Simulation summary

FeNiB2 [#38], +2.25% shear strain between [001] and [010] | SevenNet-0 (machine-learned potential) | energy relative to the unstrained cell: 0.994 meV/atom | shear stress: 1.777 GPa